DFT results

Compound & Space group & Case & Theory & Remark & Result & experiment \\
\hline
FeB-type HfSi & Pnma & (001) surface, 10.4 Å film & revPBE & - & density of states within about 0.2 eV of the Fermi level 0.613 states/eV per atom & - \\
monoclinic ordered Ta$_{1.5}$Nb$_{0.5}$O$_{5}$ & Pm, no. 6 & N replacing O (site 8 of 10), x_N = 10% & DFT-LDA & doubtful: the moment doesn't fit the electron count, so bands are partly filled on this k-mesh & net spin moment of the cell 0.666 μB; largest spin moment on one atom 0.474 μB & - \\
tetragonal SnSb (tin antimonide) & P4/mmm, no. 123 & - & GGA-PBEsol & - & energy of formation 0.0 eV/atom & - \\
trigonal RhCo$_{2}$ & P$\bar{3}$m1, no. 164 & - & r²SCAN & - & net moment 1.4 μB/atom & - \\
cubic MoO$_{2}$ (molybdenum dioxide) & Fd$\bar{3}$m, no. 227 & (001) slab, 8.1-Å-thick slab & LDA+U & doubtful: it includes the strain energy of another functional's geometry & surface energy 0.1 J/m2 & - \\
Na2CoRuO4 & C2/m & (010) surface, 7.6 Å film & r²SCAN & - & work function 3.3 eV & - \\
baddeleyite (zirconia) & - & (010) slab, 5.2-Å-thick slab & vdW-DF-cx & - & electron affinity 1.3 eV & ZrO2 (phase not stated): electron affinity 2.07 eV \\
cubic ordered Sc$_{0.75}$Al$_{0.25}$N & Pm$\bar{3}$m, no. 221 & neutral missing Sc atom, 32-atom supercell, elemental reference states & vdW-DF-cx & doubtful: it includes the strain energy of another functional's geometry & defect formation energy 9.7 eV & - \\
alpha-quartz silica & P3$_{2}$21, no. 154 & - & PBE+D3(BJ) & doubtful: it includes the strain energy of another functional's geometry & energy of formation -2.8 eV/atom & formation enthalpy -914.4 kJ/mol (quartz, 298 K) \\
PtSTe & - & sheet & r²SCAN & - & lattice constant a 3.772 Å; mean distance to the nearest neighbour 2.528 Å; height between the outermost atoms 2.639 Å; mean distance from S to its 3 nearest neighbours 2.487 Å & - \\
(11$\bar{2}$0) trigonal ScCu$_{2}$GaO$_{4}$ surface & P$\bar{3}$m1, no. 164 & 6.2-Å-thick slab & r²SCAN & - & mean distance to the nearest neighbour 1.857 Å; distance between the film's outermost nuclei 4.707 Å; shortest distance between two atoms 1.817 Å & - \\
Ga5NP3As & Imm2 & (100) surface, 5.6 Å film & r2SCAN0 & - & ionization energy 5.8 eV & - \\
LiAl$_{3}$ & - & (111) film, ~12 Å thick, outermost Al replaced by In & GGA-PBEsol & - & work function 3.9 eV & - \\
Ga2TeSe & P63mc & - & PBE+D3(BJ) & - & lowest optical phonon at the zone centre (negative if imaginary) 18.45 cm⁻¹ & - \\
trigonal ZrTa$_{2}$C$_{3}$ & P$\bar{3}$m1, no. 164 & neutral missing C atom (next to 3 Ta and 3 Zr), 24 atoms per supercell & GGA-PBEsol & - & mean outward shift of the defect site's first shell of neighbours 0.056 Å; largest shift of a host atom 0.072 Å & - \\
triclinic ordered WSe$_{1.25}$Te$_{0.75}$ & P1, no. 1 & neutral Se-on-Te antisite defect (site 1 of 3), 24 atoms per supercell & rVV10 & - & mean outward shift of the defect site's first shell of neighbours -0.046 Å; largest shift of a host atom 0.048 Å & - \\
LiAlO2 & P41212 & Mg substituting for Li, 1 in 8 & GGA-PBE & - & lattice constant a 5.283 Å; lattice constant c 6.359 Å; mean distance from the doped site to its 4 nearest neighbours 2.027 Å; change in volume per atom 2.989 % & - \\
(110) tetragonal ordered Hf$_{0.25}$Ti$_{0.75}$ surface & P4/mmm, no. 123 & 6.4-Å-thick slab & r2SCAN+SOC & - & density of states within about 0.2 eV of the Fermi level 2.070 states/eV per atom & - \\
HfZrO4 & I-4m2 & (100) surface, 8.0 Å film & GGA-PBE & - & surface energy 0.9 J/m2 & - \\
cubic CaScPt$_{4}$ & F$\bar{4}$3m, no. 216 & Na replacing Ca, sublattice concentration 1/4 & GGA-PBEsol & - & density of states within about 0.4 eV of the Fermi level 0.657 states/eV per atom & - \\
BaPbSn2S4 & C2/m & - & GGA-PBEsol & - & lattice constant a 13.87 Å; lattice constant b 4.198 Å; lattice constant c 7.382 Å; density 5.585 g/cm³; mean distance to the nearest neighbour 2.857 Å; β of the conventional cell 100.7 ° & - \\
rhombohedral ordered In$_{0.5}$Ga$_{0.5}$AlO$_{3}$ & R3, no. 146 & Pb replacing In, sublattice concentration 1/4 & GGA-PBE & - & lattice constant a 5.082 Å; lattice constant c 13.79 Å; mean distance from the doped site to its 6 nearest neighbours 2.337 Å; change in volume per atom 1.519 % & - \\
ordered GaTe$_{0.25}$Se$_{0.25}$S$_{0.5}$ & - & sheet & GLLB-SC & - & hole mass (harmonic mean over directions) 0.218 m_e & - \\
(010) monoclinic Ge$_{2}$Sc$_{2}$Se$_{2}$Te$_{3}$ surface & Cm, no. 8 & 8.5-Å-thick slab & GGA-PBEsol & - & surface energy 0.3 J/m2 & - \\
(010) monoclinic CdHgZnTe$_{3}$ surface & Cm, no. 8 & 6.9-Å-thick slab & GGA-PBE & - & ionization energy 5.2 eV & - \\
Mo4SSe7 & P3m1 & neutral Mo vacancy (site 4 of 4), 36-atom cell & r2SCAN+D3(BJ) & doubtful & net spin moment of the cell 0.276 μB; largest spin moment on one atom 0.099 μB & - \\
Ni2CuSn & Ama2 & (100) surface, 8.5 Å film & GGA-PBE & - & density of states within about 0.2 eV of the Fermi level 0.656 states/eV per atom & - \\
AgSe & F-43m & (110) surface, 14.8 Å film & GGA-PBE & - & mean distance to the nearest neighbour 2.546 Å; distance between the film's outermost nuclei 13.02 Å; shortest distance between two atoms 2.523 Å & - \\
orthorhombic RhPbBi & Ima2, no. 46 & - & revPBE & doubtful: it includes the strain energy of another functional's geometry & energy of formation 0.0 eV/atom & - \\
(010) monoclinic lanthanum borate surface & - & 5.1-Å-thick slab & HSE & - & electron affinity 2.4 eV & - \\
(010) orthorhombic CdAs surface & Pbca, no. 61 & 7.8-Å-thick slab & rev-vdW-DF2 & doubtful: it includes the strain energy of another functional's geometry & surface energy 0.6 J/m2 & - \\
gamma-copper(I) bromide & F$\bar{4}$3m, no. 216 & - & PW91 & - & energy of formation -0.3 eV/atom & formation enthalpy -25.1 kcal/mol, or -0.544 eV/atom (sphalerite, 298 K) \\